DFT results

With DFT-r2SCAN, we obtain for Mo segregated at the Σ5 (210)[001] symmetric tilt grain boundary in fcc Rh (X_Rh substitutional at the GB, distance to GB plane 2.8 Å, one X atom per 0.81 nm²) (remark: this method missed its lab check) an impurity segregation energy with respect to the substitutional position in bulk Rh (negative = attractive) of -0.05 eV.